Simulation summary

Task: estimate the DFT-r2SCAN result for Sc5Rh2Pt [I4/mcm].
Answer: mean Bader basin volume (Sc) 12.4 Å³, mean Bader basin volume (Rh) 27.2 Å³ and mean Bader basin volume (Pt) 38.8 Å³

Task: estimate the DFT-r2SCAN result for inverse spinel magnesium gallate [No. 91].
Answer: volume 10.1 Å³ per atom